Simulation summary

Task: estimate the r2SCAN result for Sn at infinite dilution in hafnium germanide Hf3Ge2 (No. 127).
Answer: E_sol(Sn_Ge) 0.16 eV, enthalpy of solution of Sn substituting for Ge at the solubility limit 0.67 eV, volume change per Sn atom substituting for Ge 8.4 Å³ and binding energy between a vacancy and substitutional tin on the germanium site 0.16 eV

Task: estimate the r2SCAN result for a dilute Sn solute in FeGe (C2/m).
Answer: E_sol(Sn_Ge) 0.45 eV, enthalpy of solution of Sn substituting for Ge at the solubility limit 0.45 eV and volume change per Sn atom substituting for Ge 7.4 Å³